a (12-32)-oriented rhombohedral Os<sub>2</sub>Re<sub>3</sub>ZrSc<sub>2</sub> surface (R-3m) was studied in DFT-r2SCAN, where its surface energy equals 2.73 J m-2.

Within DFT-r2SCAN, the (411) surface of Zr21S8 (I4/m) is found to have a surface energy of 1.66 J m-2.

a (012)-oriented monoclinic IrNiAs<sub>2</sub>Se<sub>2</sub> surface (P2<sub>1</sub>) (without spin polarization) was studied in DFT-r2SCAN, where its surface energy equals 1.05 J m-2.

a (011)-oriented orthorhombic BeOsSi surface (Ama2) was studied in DFT-r2SCAN (remark: may be polar), where its surface energy equals 2.55 J m-2.

Within DFT-r2SCAN, a (213)-oriented tetragonal Al<sub>2</sub>TaSc surface (I4/mmm) is found to have a surface energy of 1.89 J m-2.

a (110)-oriented orthorhombic Al<sub>2</sub>MgTe<sub>4</sub> surface (Aem2) was studied in r²SCAN+rVV10, where its surface energy equals 0.55 J m-2.

Within DFT-r2SCAN, a (21-32)-oriented hexagonal Ir<sub>3</sub>Zr<sub>5</sub>C surface (P6<sub>3</sub>/mcm) (remark: perhaps lowered by a distortion) is found to have a surface energy of 1.95 J m-2.

a (20-23)-oriented hexagonal CuPaSi surface (P6<sub>3</sub>/mmc) was studied in DFT-r2SCAN, where its surface energy equals 1.86 J m-2.

Within r²SCAN+rVV10, a (210)-oriented cubic SnCa<sub>3</sub>Te<sub>4</sub> surface (Pm-3m) is found to have a surface energy of 0.58 J m-2.

Within r²SCAN+rVV10, a (110)-oriented monoclinic InCuTeS surface (Cc) is found to have a surface energy of 0.54 J m-2.

a (0001)-oriented trigonal C<sub>17</sub>H<sub>23</sub> surface (P-3) was studied in r²SCAN+rVV10 (remark: perhaps lowered by a distortion), where its surface energy equals 0.08 J m-2.

Within DFT-r2SCAN, a (100)-oriented orthorhombic VHfCsO<sub>5</sub> surface (Pna2<sub>1</sub>) is found to have a surface energy of 0.91 J m-2.

a (11-26)-oriented rhombohedral AlIn<sub>4</sub>As<sub>5</sub> surface (R3m) was studied in r²SCAN+rVV10, where its surface energy equals 0.92 J m-2.

a (10-12)-oriented hexagonal MoMnN<sub>2</sub> surface (P6<sub>3</sub>/mmc) was studied in DFT-r2SCAN (remark: may be polar), where its surface energy equals 2.23 J m-2.

Within DFT-r2SCAN, a (111)-oriented orthorhombic NiAcC<sub>2</sub> surface (Pmc2<sub>1</sub>) (without spin polarization) is found to have a surface energy of 1.00 J m-2.

Within DFT-r2SCAN, a (11-1)-oriented monoclinic GaMo<sub>3</sub>Si<sub>5</sub> surface (C2) is found to have a surface energy of 2.12 J m-2.

The (221) surface of Fe2RuRh3Sn2 (Pn-3m) was studied in DFT-r2SCAN, where its surface energy equals 1.73 J m-2.

Within DFT-r2SCAN, the (110) surface of TeO2 (P21/c) is found to have a surface energy of 0.37 J m-2.

Within DFT-r2SCAN, a (130)-oriented orthorhombic Ga<sub>2</sub>NiCa surface (Cmcm) (without spin polarization) is found to have a surface energy of 1.05 J m-2.

a (103)-oriented tetragonal ZnLaPO surface (P4/nmm) was studied in DFT-r2SCAN (remark: may be polar), where its surface energy equals 0.94 J m-2.

Within DFT-r2SCAN, a (001)-oriented orthorhombic MnMg<sub>6</sub>O<sub>8</sub> surface (Cmcm) is found to have a surface energy of 1.17 J m-2.

The (10-13) surface of TiSi10P12 (P3m1) was studied in DFT-r2SCAN (remark: may be polar), where its surface energy equals 1.12 J m-2.

Within r²SCAN+rVV10, the (01-13) surface of LiCdZnTe3 (P-3m1) is found to have a surface energy of 0.48 J m-2.

a (001)-oriented orthorhombic Co<sub>6</sub>Fe<sub>5</sub>Si surface (Immm) was studied in DFT-r2SCAN, where its surface energy equals 2.43 J m-2.

Within r²SCAN+rVV10, a (01-18)-oriented trigonal Cd<sub>4</sub>Ca<sub>7</sub>Sb<sub>4</sub>Te<sub>5</sub> surface (P-3m1) is found to have a surface energy of 0.60 J m-2.

Within DFT-r2SCAN, the (2-1-12) surface of CuTi6N3S6 (P-31m) is found to have a surface energy of 0.37 J m-2.

a (310)-oriented monoclinic Ru<sub>2</sub>Sc<sub>2</sub>Tm<sub>3</sub> surface (C2/c) was studied in DFT-r2SCAN (remark: perhaps lowered by a distortion), where its surface energy equals 1.28 J m-2.

The (17-1) surface of (CO2)(TeF6)2 (C2/m) was studied in r²SCAN+rVV10, where its surface energy equals 0.13 J m-2.

Within DFT-r2SCAN, a (210)-oriented A15 GaMo<sub>3</sub> surface is found to have a surface energy of 2.89 J m-2.

a (001)-oriented tetragonal InTaSi surface (P4/nmm) was studied in DFT-r2SCAN, where its surface energy equals 0.57 J m-2.

Within DFT-r2SCAN, a (001)-oriented orthorhombic NiCoTc<sub>2</sub>Th<sub>2</sub>Si<sub>4</sub> surface (Ibam) is found to have a surface energy of 1.65 J m-2.

The (110) surface of SrLaAlSiO6 (F-43m) was studied in DFT-r2SCAN, where its surface energy equals 1.55 J m-2.